First-principles data

According to r2SCAN meta-GGA, InGaAsSb in Cm has a separation of the closest pair of atoms of 2.462 angstrom.